Computed values

BaSrLi2Bi2Te6 (Pm)
functional: LDA
remark: doubtful: it includes the strain energy of another functional's geometry
formation energy referenced to the P21/m phases of BaLiBiTe3 and SrLiBiTe3: 2.959 meV per atom